HSE06 predicts that intermetallic V2ZrCo3 in P4/mmm, no. 123 has a total magnetic moment per atom of 0.82 μB per atom.

GLLB-SC predicts that Y2Se3 in R-3 has a computed band gap Eg of 3.53 eV.

HSE06 gives intermetallic Fe6Cu3PdNi2 in P4/mmm, no. 123 a total magnetic moment per atom of 1.68 μB per atom.

HISS gives Fe2Co2Cu5Au3 in Cm a total magnetic moment per atom of 0.93 μB per atom.

TASK gives SbCr2AlO6 in R3 a total magnetic moment per atom of 0.60 μB per atom.

r²SCAN gives Ga3In3PSb5 in Pmm2, no. 25 a V/N of 24.4 Å^3/atom.

HSEsol predicts that the cesium sodium antimonide CsNa2Sb in Fm-3m, no. 225 has a computed band gap Eg of 1.19 eV.

SG4 predicts that intermetallic Zr4NbGa3 in I4/mmm, no. 139 has an enthalpy of formation of -0.47 eV/atom.